DFT results

| Compound | Symmetry | System | Theory | Result |
|---|---|---|---|---|
| La2RuZn3 | R-3m, #166 | - | SCAN+rVV10 | density of electronic states g(E) within roughly 0.2 eV on either side of the Fermi level 0.727 states/eV per atom |
| TaAgZn2 | P4mm | - | HSE12 | density of electronic states g(E) within roughly 0.2 eV on either side of the Fermi level 0.239 states/eV per atom; average Fermi velocity 9.143 10⁵ m/s |
| HfTi2Zn | P4/mmm, #123 | - | HSE06 | density of electronic states g(E) within roughly 0.2 eV on either side of the Fermi level 0.669 states/eV per atom |
| Au3InSb | P-6m2, #187 | - | HSE06 | density of electronic states g(E) within roughly 0.2 eV on either side of the Fermi level 0.494 states/eV per atom |
| CuGaMgRh | F-43m, #216 | in the unit cell of MgRhPdGa | HSE06 | density of electronic states g(E) within roughly 0.2 eV on either side of the Fermi level 0.358 states/eV per atom; average Fermi velocity 9.080 10⁵ m/s |
| Ba2CuPt | R3m, #160 | - | LDA | density of electronic states g(E) within roughly 0.2 eV on either side of the Fermi level 0.908 states/eV per atom; average Fermi velocity 3.077 10⁵ m/s |
| Au2Cu2SbSn | I4mm, #107 | - | SOGGA11 | density of electronic states g(E) within roughly 0.2 eV on either side of the Fermi level 0.334 states/eV per atom |
| La2MgN2 | I4/mmm, #139 | - | r2SCAN | density of electronic states g(E) within roughly 0.2 eV on either side of the Fermi level 0.345 states/eV per atom; directionally averaged bare plasma frequency 3.085 eV; in-plane Drude plasma frequency 2.268 eV; Drude plasma energy ħω_p along the c axis 4.275 eV; (ρλ)_avg over directions 25.46 10⁻¹⁶ Ω m²; (ρλ)_ab 43.13 10⁻¹⁶ Ω m² |